{"compound": "amorphous SiO2 with 4.1 OH per nm²", "system": "reaction O-H* + RuCp2 → O-Ru(C5H5)* + CpH (RuCp2 = bis(cyclopentadienyl)ruthenium), 1.45 nm² cell", "method": "optB88-vdW//r2SCAN+rVV10", "remark": "r2SCAN+rVV10 missed its lab check on barriers; one patch of a glass that a learned potential made; the adsorbed and transition states count from slightly different forms of the surface; the reference surface relaxed to a lower form; the slab has a lower form", "activation barrier from the adsorbed state [eV]": 1.41}
{"compound": "H-terminated Si(110) (one H per surface Si atom)", "system": "etch step (*Si)(*SiH)2SiH + NH3(g) → (*Si)(*SiH)SiH(NH2) + *SiH2 (NH3 breaking the Si-Si chain bond), supercell cross-section 1.25 nm²", "method": "HSE06-D3(BJ)//r2SCAN+rVV10 with a ωB97M-V cluster correction", "remark": "r2SCAN+rVV10 missed its lab check on barriers", "activation energy from the adsorbed state [eV]": 1.90, "E_TS (relative to separated reactants) [eV]": 1.73, "energy barrier for the reverse reaction [eV]": 1.23, "overall forward barrier (maximum energy rise between any two states in reaction order) [eV]": 1.90}
{"compound": "hydrogen-passivated Si₀.₅Ge₀.₅(100)-(2×1) surface with a single H on every dimer atom", "system": "reaction Si-H* + GeH4 → Si-GeH3* + H2, simulation cell cross-section 1.22 nm²", "method": "optB88-vdW//r2SCAN+rVV10", "remark": "r2SCAN+rVV10 missed its lab check on barriers; one random arrangement of the alloy; other bonds change too", "activation barrier from the adsorbed state [eV]": 2.12, "apparent activation energy relative to the separated reactants [eV]": 1.85}